Calculated properties

compound	space group	functional	remark	result
CaSiP2	I-42d	r2SCAN	has imaginary modes	largest imaginary phonon frequency -69 cm⁻¹; maximum phonon frequency 543 cm⁻¹; highest LO phonon frequency at Γ 543 cm⁻¹
cubic double perovskite Sr₂CaWO₆	-	r2SCAN	has imaginary modes	largest imaginary phonon frequency -184 cm⁻¹; maximum phonon frequency 885 cm⁻¹
RhO(SO₄)	C2/c	r2SCAN	has imaginary modes	largest imaginary phonon frequency -286 cm⁻¹
SnNbF7	P21/m	r²SCAN+rVV10	has imaginary modes	largest imaginary phonon frequency -44 cm⁻¹; maximum phonon frequency 712 cm⁻¹; highest LO phonon frequency at Γ 712 cm⁻¹
Sc₃Se₂S	Immm	r2SCAN	has imaginary modes	largest imaginary phonon frequency -122 cm⁻¹; maximum phonon frequency 367 cm⁻¹
CuCo₂F₆	P4₂/mnm	r²SCAN+U	has imaginary modes	largest imaginary phonon frequency -33 cm⁻¹; maximum phonon frequency 545 cm⁻¹; highest LO phonon frequency at Γ 537 cm⁻¹
Ba₂Mn₃Sb₂O₂	I4/mmm	r2SCAN	has imaginary modes	largest imaginary phonon frequency -179 cm⁻¹
YGaO₃	P6₃/mmc	r2SCAN	has imaginary modes	largest imaginary phonon frequency -119 cm⁻¹; maximum phonon frequency 733 cm⁻¹
double perovskite Ba₂CaMoO₆	-	r2SCAN	has imaginary modes	largest imaginary phonon frequency -77 cm⁻¹; maximum phonon frequency 811 cm⁻¹
InNbF₅	Imma	r²SCAN+rVV10	has imaginary modes	largest imaginary phonon frequency -114 cm⁻¹; maximum phonon frequency 651 cm⁻¹; highest LO phonon frequency at Γ 651 cm⁻¹
Sr₂ZrF₈	I-42m	r2SCAN	has imaginary modes	largest imaginary phonon frequency -42 cm⁻¹; maximum phonon frequency 596 cm⁻¹; highest LO phonon frequency at Γ 596 cm⁻¹
GaGeF₅	Immm	r2SCAN	has imaginary modes	largest imaginary phonon frequency -168 cm⁻¹; maximum phonon frequency 616 cm⁻¹; highest LO phonon frequency at Γ 616 cm⁻¹
C15 LaRu₂	Fd-3m	r2SCAN	has imaginary modes	largest imaginary phonon frequency -44 cm⁻¹; maximum phonon frequency 226 cm⁻¹
LaAg₂BiO₂S₂	P4mm	r2SCAN	has imaginary modes	largest imaginary phonon frequency -39 cm⁻¹; maximum phonon frequency 516 cm⁻¹; highest LO phonon frequency at Γ 516 cm⁻¹
Bi₃TeO₇	C222₁	r2SCAN	has imaginary modes	largest imaginary phonon frequency -643 cm⁻¹
CaMo(BO₃)₂	C2/c	r²SCAN+U	has imaginary modes	largest imaginary phonon frequency -231 cm⁻¹; maximum phonon frequency 1460 cm⁻¹; highest LO phonon frequency at Γ 1460 cm⁻¹